r²SCAN run on cubic Mg3Co4Si4 in #217 finished: states at the Fermi level per eV per atom of its element (Co 3d) = 0.58, states at the Fermi level per eV per atom of its element (Si 3p) = 0.29